Computed values

r2SCAN gives Ag2Ta4O11 (No. 167) (T/K = 300) a cutoff frequency for 50% of the phonon heat transport in 100 nm grains of 96 cm⁻¹ and a cutoff frequency for 90% of the phonon heat transport in 100 nm grains of 424 cm⁻¹.